Crystal	Space group	System	Functional	Magnetic moment per atom [μB/atom]
Co3Ni3Cu	P63/m	-	GGA-PBEsol	0.98
FePdAl2	P4/mmm	(110) surface, 8.3 Å film	GGA-PBEsol	0.17